[PBEsol] ReRu2Si (Fm-3m), using the CrRu2Si cell parameters: near-Fermi-level density of states (DOS, window half-width ≈ 0.2 eV) = 1.367 states/eV per atom, mean Fermi velocity ⟨v_F⟩ = 2.456 10⁵ m/s, spin polarization P close to the Fermi level = 14.07 %, maximum site-projected spin moment = 0.328 μ_B
[LDA] Ti2Rh (I4/mcm): near-Fermi-level density of states (DOS, window half-width ≈ 0.2 eV) = 1.635 states/eV per atom
[r2SCAN] orthorhombic PtSi (Pnma): near-Fermi-level density of states (DOS, window half-width ≈ 0.2 eV) = 0.215 states/eV per atom, Hill-averaged shear modulus G_H = 75.70 GPa, VRH-averaged elastic modulus E = 200.3 GPa
[PBEsol] Ti2W2Cu (Cm), -1% uniaxial strain along [010]: near-Fermi-level density of states (DOS, window half-width ≈ 0.2 eV) = 1.034 states/eV per atom, strain energy per atom = 0.673 meV per atom, uniaxial stress (tension positive) = -1.288 GPa
[RPBE] C2TaV (P-6m2), using the TaNbC2 cell parameters: near-Fermi-level density of states (DOS, window half-width ≈ 0.2 eV) = 0.582 states/eV per atom, mean Fermi velocity ⟨v_F⟩ = 2.846 10⁵ m/s
[LDA (VWN)] HfS2Se2W (P-6m2): near-Fermi-level density of states (DOS, window half-width ≈ 0.2 eV) = 0.201 states/eV per atom
[WC] PdPtSi4Ti2 (Pm), biaxial ε_∥ = -1.2%, (100) plane: near-Fermi-level density of states (DOS, window half-width ≈ 0.2 eV) = 0.338 states/eV per atom, strain energy per atom = 2.523 meV per atom, ⟨σ_∥⟩ (tension positive) = -2.028 GPa
[LDA] TaV2W3 (Cmmm), uniaxially strained by +0.75% along [100]: near-Fermi-level density of states (DOS, window half-width ≈ 0.2 eV) = 0.758 states/eV per atom, strain energy per atom = 0.622 meV per atom, uniaxial stress (tension positive) = 1.923 GPa
[PBEsol] Fe3Si (Fm-3m) (remark: doubtful): near-Fermi-level density of states (DOS, window half-width ≈ 0.2 eV) = 0.836 states/eV per atom, spin polarization P close to the Fermi level = 5.07 %
[PBEsol] CNNb2 (R-3m), biaxial ε_∥ = +2%, (10-10) plane: near-Fermi-level density of states (DOS, window half-width ≈ 0.2 eV) = 0.320 states/eV per atom, mean Fermi velocity ⟨v_F⟩ = 7.059 10⁵ m/s, strain energy per atom = 15.25 meV per atom, ⟨σ_∥⟩ (tension positive) = 11.18 GPa
[PBE] CrMoN4W2 (P3m1) (remark: doubtful): near-Fermi-level density of states (DOS, window half-width ≈ 0.2 eV) = 0.469 states/eV per atom
[PBEsol] Ag3In4Sn (Pm), uniaxially strained by +1% along [001]: near-Fermi-level density of states (DOS, window half-width ≈ 0.2 eV) = 0.368 states/eV per atom, strain energy per atom = 0.224 meV per atom, uniaxial stress (tension positive) = 0.377 GPa
[PW91] HfSi4Ti2Zr (Pm), biaxial ε_∥ = +3.6%, (001) plane: near-Fermi-level density of states (DOS, window half-width ≈ 0.2 eV) = 0.309 states/eV per atom
[rev-vdW-DF2] BrMn2P (R3m), pressurized to 6 GPa: near-Fermi-level density of states (DOS, window half-width ≈ 0.2 eV) = 0.584 states/eV per atom, mean Fermi velocity ⟨v_F⟩ = 2.174 10⁵ m/s, spin polarization P close to the Fermi level = -9.85 %, maximum site-projected spin moment = 3.204 μ_B
[LDA] AgLiZn2 (Fm-3m): near-Fermi-level density of states (DOS, window half-width ≈ 0.2 eV) = 0.255 states/eV per atom, mean Fermi velocity ⟨v_F⟩ = 12.45 10⁵ m/s
[PBE] Si4GeC3 (Cm), -0.75% uniaxial strain along [010]: near-Fermi-level density of states (DOS, window half-width ≈ 0.2 eV) = 0.144 states/eV per atom, uniaxial stress (tension positive) = -2.201 GPa
[BLYP] HfN2Zr (P4/mmm): near-Fermi-level density of states (DOS, window half-width ≈ 0.2 eV) = 0.334 states/eV per atom, mean Fermi velocity ⟨v_F⟩ = 9.553 10⁵ m/s
[rev-vdW-DF2] CoNi3Si4 (R3), +1% uniaxial strain along [0001]: near-Fermi-level density of states (DOS, window half-width ≈ 0.2 eV) = 0.286 states/eV per atom
[PBEsol] MoS2SnTe2 (P3m1): near-Fermi-level density of states (DOS, window half-width ≈ 0.2 eV) = 0.571 states/eV per atom
[r²SCAN+rVV10] NiPdSi (Amm2): near-Fermi-level density of states (DOS, window half-width ≈ 0.2 eV) = 0.239 states/eV per atom
[r2SCAN] Mg3Sr (P63/mmc), biaxial ε_∥ = +1.5%, (0001) plane: near-Fermi-level density of states (DOS, window half-width ≈ 0.2 eV) = 0.637 states/eV per atom, ⟨σ_∥⟩ (tension positive) = 0.597 GPa
[PBE+D3(BJ)] hcp Ag (P63/mmc): near-Fermi-level density of states (DOS, window half-width ≈ 0.2 eV) = 0.282 states/eV per atom, mean Fermi velocity ⟨v_F⟩ = 12.88 10⁵ m/s
[PBEsol] LuMgOsY (F-43m), uniaxially strained by +0.8% along [110]: near-Fermi-level density of states (DOS, window half-width ≈ 0.2 eV) = 0.593 states/eV per atom, mean Fermi velocity ⟨v_F⟩ = 4.605 10⁵ m/s, strain energy per atom = 0.317 meV per atom, uniaxial stress (tension positive) = 0.678 GPa
[LDA] MoSb2 (Pnnm): near-Fermi-level density of states (DOS, window half-width ≈ 0.2 eV) = 0.842 states/eV per atom